First-principles data

With HSE06, we obtain for a neutral Sn-on-Sc antisite in ScCoCuSn (F-43m) (32-atom cell) (remark: doubtful: the cells may differ in a second way, such as a distortion that only some of them made, so their differences needn't come from the stated change) a density of electronic states g(E) within roughly 0.4 eV on either side of the Fermi level of 0.443 states/eV per atom.
Calculations on monoclinic Zr2TiN2 (C2/m) with PET-OMAD-S (machine-learned potential) yield a mean atomic volume of 13.2 Å³ per atom.